Compound  Symmetry  Case  Theory  Result
VMg3O4  #13  (100) biaxial strain, ε = -2.4%  PET-OMat-S (machine-learned potential)  volume 9.6 Å³ per atom
filled beta-cristobalite-type TaCsN2  -  -  PET-OMat-S (machine-learned potential)  E_form -0.98 eV per atom